Simulation summary

crystal, case, method, remark, result
aqueous silicon–silicon bond oxidation in the SiH2(OH)–SiH3 cluster model of Si with peracetic acid as the oxidizer, "3 further explicit waters, etchant at 1 mol/L, multistep oxidation", ωB97M-V/SMD//B3LYP-D4, "this method missed its lab check; in ωB97M-V/SMD it lies below a neighboring minimum, so is no barrier from that side", "Gibbs energy of the first transition state relative to the separated reactants (Si-O forms and 2 H transfers, 25 °C) 66.8 kJ/mol"
water-solvated [Zr(C2O4)2(H2O)4] complex, "square antiprismatic, singlet, ligand bound by 4 carboxyl O; ligand, in any protonation state: oxalate", ωB97M-V/SMD//B3LYP-D4 with 12 explicit outer waters, -, total intrinsic atomic orbital charge on the outer waters 0.50 e
β-Si3N4(0001) with 6.0 OH and 6.0 NH per nm², "MoO2Cl2 adsorbed on a full inhibitor layer of (dimethylamino)trimethylsilane (bound by SiMe3(NMe2) + H* → SiC3H9* + C2H7N; 2.0 per nm²), 1.50 nm² cell", r2SCAN+rVV10, not checked against measurements; the slab has a lower form, molecular adsorption energy (negative if bound) -0.40 eV
an isolated pair of neutral H and I atoms, "lowest electronic state found, the interaction energy over the bare nuclei's repulsion", scalar-relativistic r2SCAN, not checked against measurements, screening function (1.2 Å apart) -6.28e-05; screening function (1.3 Å apart) -0.00308
"Lu/Nb co-substituted HfO2 (monoclinic, P21/c) with cation fractions of 12.5% and 12.5%, respectively", "stress-free, one quasi-random Hf24Lu4Nb4O64 cell", r2SCAN+rVV10, -, effective coordination number of Lu 6.7; mean bond length of Lu 2.210 Å; effective coordination number of Hf 6.7; mean bond length of Hf 2.126 Å; effective coordination number of Nb 6.4; mean bond length of Nb 2.041 Å
CH2NC on the Ni/Si-terminated NiSi(010) surface (b < a < c setting), -, rev-vdW-DF2, -, shortest bond from adsorbate C to surface Si 1.91 Å; shortest bond from adsorbate N to surface Ni 2.01 Å; longest C-N bond length within the adsorbate 1.46 Å; C-H bond length within the adsorbate 1.10 Å
"otherwise uncovered Si0.5Ge0.5(001)-2×1, commensurate with the silicon lattice at −2.0% strain", "reaction Cl* + H* → HCl(g) (recombinative desorption) at the two atoms of one dimer (Ge-Cl and Ge-H), 2.36 nm² cell", rev-vdW-DF2//r2SCAN+rVV10, not checked against measurements; one random arrangement of the alloy; the reference surface relaxed to a lower form, "reaction energy (to the separated products) 1.52 eV; reaction energy (to the adsorbed products, before desorption) 1.37 eV; desorption energy of the gaseous product 0.15 eV"
second transition state in the aqueous cleavage of the Si-C bond of Si(OH)3-CH2SiH3 (a cluster model of SiC or SiCO) by acid hydrolysis with H3O⁺, "3 further explicit waters, etchant at 1 mol/L, dissociative path; at this point: Si-C breaks and H transfer", ωB97M-V/SMD//B3LYP-D4, -, Si-C Wiberg bond order (bond to the leaving group) 0.16; intrinsic atomic orbital charge on the central Si 1.95 e; intrinsic atomic orbital charge on the leaving C -0.94 e
a-InGaZnO4, "Ga atom (bonded to 4 O; 3.39 Å from the defect) at an O vacancy (charge +2; the missing O was bonded to 1 Ga and 2 Zn; nearest metals Zn at 1.9 Å, Ga at 2.1 Å, Zn at 2.6 Å, Zn at 2.8 Å and Zn at 3.3 Å)", r2SCAN, "not checked against measurements; a learned potential made the glass; without the cell's charged background, about 0.2 eV higher per unit of positive charge; with the core hole its sign may differ", initial-state Ga 1s binding-energy shift (relative to its element's mean in the defect-free film) 0.37 eV; initial-state Ga 1s binding-energy shift (relative to the same atom without the defect) 0.55 eV
free-standing (100) film of 3 cation layers cut from body-centred tetragonal (P42/mnm) GaN, "indexed on a 5.5 × 5.5 × 3.2 Å cell, bare", PBEsol on r2SCAN+rVV10 geometries, not checked against measurements, surface energy (mean of both faces) 1.2 J/m²; energy relative to the bulk wurtzite (P63mc) phase 543.9 meV per cation; energy of the crystal that it was cut from relative to the bulk wurtzite (P63mc) phase 114.1 meV per cation; magnitude of the difference between its faces' vacuum levels 0.00 eV
α-quartz SiO2, "defect pair of the H interstitial and a Ga substitutional on Si, net spin 1 μB at charge +1 and 0 μB at charge 0", DD-r2SCAN, such values missed their lab check, vertical emission energy if radiative (electron capture at charge +1) 6.88 eV; vertical photoionization energy (electron release from charge 0) 10.15 eV; vertical emission energy if radiative (hole capture at charge 0) 0.43 eV; vertical photoionization energy (hole release from charge +1) 3.70 eV
"monoclinic (P21/c) HfO2 with Y on 12.5% of the cation sites and compensating vacancies on 3.12% of the O sites, with the dopants filling adjacent cation planes in turn, normal to the polar phase's a axis", "stress-free, Hf28Y4O62 cell", r2SCAN+rVV10, -, mean Bader charge of Y 2.23 e; mean Bader charge of Hf 2.72 e; mean Bader charge of O -1.37 e
P-decorated bcc Mo Σ11(332)[1-10] symmetric tilt GB, "interstitial, 1.07 solute atoms per nm²", r2SCAN, -, "shortest P-Mo distance 2.26 Å; Bader charge of the P solute -1.11 e; expansion normal to the boundary, relative to the clean one 0.13 Å"
amorphous SiCN:H dielectric whose H atomic fraction is 39% (represented by Si36N22C28H54), "reaction Si-N + HCl → Si-Cl + H-N of one molecule with one Si-N bond, at one 1.79 Å bond picked for a low product and as typical, with the attacked Si bonded to 4 N, and the leaving N to 3 Si at angles of 112° and 127° to the bond, at the transition state", r2SCAN+rVV10, the glass is a bond-switching model; the highest of 3 saddles; a higher saddle may lie on the way, Bader charge of the attacked Si 3.08 e; Bader charge of the leaving N -2.31 e; Bader charge of the molecule's Cl -0.65 e; Bader charge of the transferred H 0.46 e
pristine p(2×2)-reconstructed Si(100) with buckled dimers, "C atom (in C3H8N; bonded to 3 H and C) of the adsorbed product of the step Hf(NEtMe)4 → Hf(NEtMe)3* + NEtMe*, coverage 0.85 per nm²", PBEsol ΔSCF on r2SCAN+rVV10 geometries, not checked against measurements; the product may have lower forms, core-level C 1s binding-energy shift (relative to C bonded to 3 H and C in gaseous Hf(NEtMe)4) -0.30 eV
SH⁻ formation via Ti atom loss upon electron attachment to gas-phase Ti(SH), -, r2SCAN-D4//ωB97X-D3(BJ), not checked against measurements; a ground state's spin is unsure, thermochemical threshold energy at 0 K 1.70 eV
gaseous SbHCl⁺, "singlet, cation of: chlorohydridoantimony", ωB97X-D3(BJ), -, zero-point energy 0.198 eV
SiF4 on clean Co(0001), "coverage 1.19 per nm², intact", rev-vdW-DF2, the same calculation in r2SCAN+rVV10 missed its lab check, adsorption energy (negative if bound) -0.20 eV
the gas-phase dissociative ionization e⁻ + Zn(OH)2 → Zn(OH)⁺ + OH + 2 e⁻, -, ωB97M-V//ωB97X-D3(BJ), not checked against measurements, thermochemical threshold energy at 0 K 12.84 eV
4H-SiC, "defect pair of a Si vacancy defect and a F substitutional on C, 4H polytype, charge 0, spin 1/2, on the hexagonal site of C and the quasi-cubic site of Si, about C1 symmetry, nucleus: C with 4 Si at 1.88 to 1.90 Å, 2.93 Å from the atom with the most spin", PBEsol on HSE06 geometries, -, isotropic ¹³C hyperfine coupling a 10.7 MHz; axial ¹³C hyperfine coupling b (A∥ = a + 2b) 5.84 MHz; net spin on the atom (in its Voronoi cell) 0.051 electrons
L21 AlScAu2, -, PBEsol, not checked against measurements; the phonons aren't converged; the lattice has imaginary phonons at 295 K in one or more functionals, product ρλ of resistivity and mean free path (constant mean free path) 10.2 ×10⁻¹⁶ Ω m²
formation of [AsO3(HO2)]²⁻(aq) and H⁺(aq) from [AsO2(HO2)(OH)]⁻(aq), "ligand, in any protonation state: peroxide", PBE0-D3(BJ)/SMD//B3LYP-D4 with no outer waters and a literature proton hydration energy, the same calculation in ωB97M-V/SMD missed its lab check; the method's mean absolute error on like measurements is 4.1 log units, pKa at 25 °C 13.7
single W atom on free-standing ML 1H-WS2 with one empty S column, -, RPBE on r2SCAN+rVV10 geometries, not checked against measurements, barrier to pass through the sheet from where it lands 3.44 eV
Si2N2O (amorphous), "reaction Si-O + HBr → Si-Br + H-O of one molecule with one Si-O bond, at one 1.6 Å bond picked as typical, with the attacked Si bonded to 3 O and 1 N, and the leaving O to 2 Si at an angle of 145° to the bond", r2SCAN+rVV10, a learned potential made the glass; other bonds change too, zero-point correction to the energy of the molecule beside the bond before it reacts (relative to the free gas and the empty glass) 0.10 eV